DFT results

In6AlN7 [R3m], Ge substituting for N (site 5 of 7), 14.3% Ge | HSE | theoretical E_gap (HOMO-LUMO) 0.000 eV
Cd4SSeTe2 [I-42m], As substituting for Se, 1 in 4 | B1WC (remark: doubtful: the step to a band edge, which was taken from another method's bands, may not hold here) | theoretical E_gap (HOMO-LUMO) 0.000 eV
SnPb₂SeTe₂ [#1], neutral Va_Te defect (site 2 of 4), 24 atoms per supercell | M06-SX | theoretical E_gap (HOMO-LUMO) 0.099 eV
Au₂Sr₂PAs [#187] | GGA-PBEsol | theoretical E_gap (HOMO-LUMO) 0.000 eV
SnGe₃STe₃ [#6] | r2SCAN+SOC | theoretical E_gap (HOMO-LUMO) 0.178 eV
ScAsS [#129], neutral Va_S defect, 48 atoms per supercell | HSE (remark: doubtful: the moment doesn't fit the electron count, so bands are partly filled on this k-mesh) | theoretical E_gap (HOMO-LUMO) 0.000 eV | net magnetic moment of the simulation cell (spin only) 0.999 μB | highest spin magnetic moment among all atomic sites 0.073 μB
In2PSb [P3m1], neutral P vacancy (site 1 of 3), 36-atom cell | r²SCAN | theoretical E_gap (HOMO-LUMO) 0.000 eV
Sn₂Ni₂NbY [#160], neutral Va_Nb defect, 24 atoms per supercell | GGA-PBEsol | theoretical E_gap (HOMO-LUMO) 0.000 eV
NiTiBaP₂ [#119], Al_Ni defect, substituted fraction x = 1/5 | HSE (remark: doubtful: the moment doesn't fit the electron count, so bands are partly filled on this k-mesh) | theoretical E_gap (HOMO-LUMO) 0.000 eV | net magnetic moment of the simulation cell (spin only) 1.255 μB | highest spin magnetic moment among all atomic sites 0.191 μB
CuKSe [#194], neutral Cu_Se defect, 24 atoms per supercell | r²SCAN (remark: doubtful: the moment doesn't fit the electron count, so bands are partly filled on this k-mesh) | theoretical E_gap (HOMO-LUMO) 0.000 eV
In8P4As3Sb [Cm], Hg substituting for In (site 7 of 8), 1 in 16 | TM | theoretical E_gap (HOMO-LUMO) 0.000 eV
Cr₂AgScO₈ [#119], neutral Va_O defect (2-fold site), 36 atoms per supercell | HSE | theoretical E_gap (HOMO-LUMO) 1.990 eV | net magnetic moment of the simulation cell (spin only) 2 μB | highest spin magnetic moment among all atomic sites 0.857 μB
Rb2Ag2GeS4 [C2/c], P substituting for S (site 2 of 2), 1 in 16 | HSE12 | theoretical E_gap (HOMO-LUMO) 1.657 eV | net magnetic moment of the simulation cell (spin only) 1 μB | highest spin magnetic moment among all atomic sites 0.363 μB
Hg₂BeTe₃ [#156], Bi_Te defect (site 4 of 6), substituted fraction x = 1/24 | HSEsol | theoretical E_gap (HOMO-LUMO) 0.000 eV
Sn₄TiSe₁₀ [#164], Sb_Se defect (site 3 of 5), 2.5% Sb substitution | HSE06+D3(BJ) | theoretical E_gap (HOMO-LUMO) 0.000 eV | theoretical widest band gap in the vicinity of the Fermi level 0.285 eV
Ca₂KRbSb₂ [#99], Ba_Rb defect, substituted fraction x = 1/4 | HSE | theoretical E_gap (HOMO-LUMO) 0.000 eV